Q: What does LAK give for Cl-for-N substitution in the TiN(001)/a-HfO₂/TiN(001) stack (excess O: 5.2 nm⁻²) (electrode surface layer at interface 1, local coordination 1×Hf + 5×Ti, areal concentration 8.6×10¹³ cm⁻²) (remark: one site in one model; includes another atom's leaving its site; not checked against measurements)?
A: The E_f at the electrode's E_F (Cl₂ and N₂ molecule references) is 1.31 eV.